We ran r2SCAN meta-GGA on a Ga atom (bonded to 4 O; 2.94 Å from the defect) at interstitial H (charge +1; as a hydroxyl; nearest metals Ga at 2.3 Å, In at 2.6 Å, Ga at 2.6 Å, Zn at 2.7 Å and Ga at 2.9 Å) in InGaZnO<sub>4</sub> in the amorphous phase (remark: not checked against measurements; a learned potential made the glass; without the cell's charged background, about 0.2 eV higher per unit of positive charge; with the core hole its sign may differ) and found that its Ga 1s XPS binding energy shift (initial-state approximation) referenced to the mean of all Ga sites in the defect-free film is 0.04 eV and its initial-state ΔBE(Ga 1s) vs. the same atom without the defect is 0.10 eV.
When the etch step (*O)2SiF2 + CF4(g) → (*O)SiF3 + *OCF3 (CF4 breaking the Si-O back bond; once the site has reacted with 1 HF) on (101) surface of α-cristobalite SiO<sub>2</sub> with a single-silanol density of 4.9 nm⁻² (1.63 nm² cell) is calculated with transition-state theory on rev-vdW-DF2//r²SCAN+rVV10 (remark: r2SCAN+rVV10 missed its lab check on barriers), the log₁₀ of the barrier-crossing rate (s⁻¹ per free site) from the gas phase at 25 °C and 1 Torr is -48.0, the log₁₀ of the barrier-crossing rate (s⁻¹ per free site) from the gas phase at 250 °C and 1 Torr is -26.8, the log₁₀ of the barrier-crossing rate (s⁻¹ per free site) from the gas phase at 600 °C and 1 Torr is -15.4, the log10(k/s⁻¹) for barrier crossing from the adsorbed state at 25 °C is -40.4 and the log10(k/s⁻¹) for barrier crossing from the adsorbed state at 250 °C is -18.4.